HfTi₃O₈ (Cm, monoclinic) (ε_biax = -1.5% in the (100) plane) was studied in GFN1-xTB (tight binding), where its volume equals 11.1 Å³/atom. SnF2 (Fm-3m) was studied in GW (G₀W₀@PBE), where its theoretical band gap equals 4.79 eV. Cd₄SSeTe₂ (P3m1, trigonal) (ε_biax = +1.5% in the (0001) plane) was studied in MACE-MPA-0 (machine-learned potential), where its energy relative to the unstrained cell equals 3.063 meV/atom and its mean in-plane stress, positive in tension equals 0.985 GPa. V₃Zn (Pmm2, orthorhombic) was studied in SevenNet-l3i5 (machine-learned potential) (remark: doubtful: it relaxed to a cell whose proportions differ from the given one's by over 8%; without LO-TO splitting), where its top optical phonon equals 253 cm-1. Within HSEsol, Hf₃SnO₈ (P4/mmm, tetragonal) is found to have a theoretical band gap of 2.89 eV. Within PET-OMAD-S (machine-learned potential), zinc-blende ZnS (ε_[001] = -1.6%, uniaxial) is found to have an energy relative to the unstrained cell of 0.791 meV/atom and a uniaxial stress, positive in tension of -0.839 GPa. MoSiC2 (P-4m2) was studied in PET-OMat-S (machine-learned potential), where its energy of formation equals 0.36 eV/atom. Within PBEsol, ScBiTi₂O₆ (P4/mmm, tetragonal) is found to have a theoretical band gap of 0.00 eV. K₂MgPbO₄ (F-43m, cubic) was studied in HSE06@PBE, where its theoretical band gap equals 2.73 eV. Within PBE, La₂ScAlO₆ (Fm-3m, cubic) is found to have a theoretical band gap of 3.22 eV. Al₂PSb (R3m, rhombohedral) (pressurized to 2 GPa) was studied in MACE-MPA-0 (machine-learned potential), where its volume equals 24.1 Å³/atom. Within PBEsol, Cu₅Ta₃ (P-6m2, hexagonal) is found to have an energy of formation of 0.36 eV/atom.